Computed values

## ordered Ge₀.₅Si₀.₅O₂ (space group Pmmm)
HSE06 hybrid DFT results
calculated largest E_g near the Fermi energy: 5.215 eV
calculated ε(lowest unoccupied) − ε(highest occupied): 5.215 eV

## CoAl5 (space group P-3m1), (11-20) surface, 8.4 Å film
optB88-vdW results
work function Φ: 3.88 eV